DFT results

- rock-salt ScP in Fm-3m: rev-vdW-DF2 d_min(P-Sc) 2.645 angstrom